DFT results

Crystal; Symmetry; System; Functional; Shortest Ga···Ga pair distance d_min [Å]
Ag3GaSr3Zn7; P-1, triclinic; intermediate pair; r2SCAN meta-GGA; 3.790
GaHg5Mg2Te8; P1, triclinic; near pair; r2SCAN meta-GGA; 4.846